DFT results

compound & space group & system & functional & result \\
\hline
Al2 Fe1 La3 O9 & Cmmm & +1.5% biaxial strain in the (001) plane & DFT-LDA & electronic density of states near the Fermi level (within about 0.4 eV) 0.160 states/eV per atom; electron spin polarization in an energy window around EF -55.34 %; highest spin moment of any atom 3.507 μB \\
Cd1 Hg1 Te3 Zn1 & P3m1 & - & GLLB-SC & me* 0.03 m_0 \\
MgSc2Se4 (magnesium scandium selenide) & - & 2D sheet & r2SCAN meta-GGA & VBM depth below vacuum 5.83 eV \\
ZrBr4 (zirconium tetrabromide) & P2/c & +1.5% biaxial strain in the (001) plane & DFT-LDA & V/N 29.7 Å^3/atom \\